DFT results

- orthorhombic TaNbNi2 (Imma): vdW-DF2 calculated VBM–CBM gap 0.00 eV
- rhombohedral InGaSSe (R3m), indium-site cobalt (Co_{In}) (next to 1 Ga and 3 S), 25% Co-doped: r2SCAN+D3(BJ) (remark: doubtful: the moment doesn't fit the electron count, so bands are partly filled on this k-mesh) net spin magnetization integrated over the cell 1.75 μ_B, maximum spin magnetic moment on a single atom 1.597 μ_B